DFT results

Q: What does DFT-HSE06 give for O incorporated on the F sublattice in Cs3GaF6 (R-3) (substitution level 1/24)?
A: The theoretical width of the largest electronic gap close to EF is 3.684 eV, the theoretical energy gap between occupied and unoccupied states is 3.684 eV, the total magnetic moment per cell is 1 μB and the maximum site-projected spin moment is 0.840 μB.

In the lab, undoped ZnO (P63mc) shows a band gap of 3.2 eV (bulk).
Task: estimate the TASK result for Zr incorporated on the Zn sublattice in zincite (zinc monoxide) (substitution level 1/18).
Answer: theoretical width of the largest electronic gap close to EF 2.026 eV and theoretical energy gap between occupied and unoccupied states 0.000 eV

Q: What does DFT-r2SCAN give for neutral interstitial Cu in Y3Sc5N8 (C2/m) (cell size N_atoms = 32)?
A: The theoretical width of the largest electronic gap close to EF is 0.243 eV and the theoretical energy gap between occupied and unoccupied states is 0.000 eV.

Q: What does DFT-HSE06 give for S incorporated on the Sb sublattice in SrMn2Sb2 (P-3m1) (substitution level 1/12)?
A: The theoretical width of the largest electronic gap close to EF is 0.653 eV and the theoretical energy gap between occupied and unoccupied states is 0.000 eV.

Task: estimate the DFT-HSE06 result for a neutral vacancy on the Ag sublattice in ScAgTe2 (R3m) (cell size N_atoms = 28).
Answer: theoretical width of the largest electronic gap close to EF 1.076 eV and theoretical energy gap between occupied and unoccupied states 0.000 eV

Q: What does DFT-HSE06 give for the neutral In self-interstitial in In5NP2As2 (Cm) (cell size N_atoms = 30)?
A: The theoretical width of the largest electronic gap close to EF is 0.358 eV and the theoretical energy gap between occupied and unoccupied states is 0.000 eV.

Task: estimate the r²SCAN+SOC result for In7GaP7As (Pm).
Answer: theoretical width of the largest electronic gap close to EF 0.882 eV and theoretical energy gap between occupied and unoccupied states 0.882 eV

Experimentally, undoped BaCrO4 (Pnma) has a band gap of 2.63 eV.
Q: What does DFT-PBEsol give for Cs incorporated on the Ba sublattice in barium chromate(VI) (I4_1/amd) (substitution level 1/6) (remark: doubtful)?
A: The theoretical width of the largest electronic gap close to EF is 2.452 eV.

Task: estimate the DD-r²SCANH result for a neutral Ba vacancy in BaMgLa2O5 (Immm) (45-atom cell).
Answer: theoretical width of the largest electronic gap close to EF 4.179 eV, total magnetic moment per cell 2 μB and maximum site-projected spin moment 0.188 μB

Task: estimate the CAM-B3LYP+SOC result for a neutral Sb-on-As antisite (site 2 of 4) in Ga8PAs4Sb3 (Cm) (32-atom cell).
Answer: theoretical width of the largest electronic gap close to EF 2.966 eV and theoretical energy gap between occupied and unoccupied states 2.966 eV

When SrGa2S4 (orthorhombic, Fddd) is measured, the band gap is 4.4 eV.
Q: What does DFT-HSE06 give for strontium gallium sulfide (Cccm)?
A: The theoretical width of the largest electronic gap close to EF is 3.865 eV and the theoretical energy gap between occupied and unoccupied states is 3.865 eV.

In the lab, undoped GeO2 (amorphous) shows an optical gap of 5.63 eV.
Task: estimate the DFT-HSE06 result for Sn incorporated on the Ge sublattice in germanium oxide (Ima2) (Sn doping level: 12.5%).
Answer: theoretical width of the largest electronic gap close to EF 5.275 eV and theoretical energy gap between occupied and unoccupied states 5.275 eV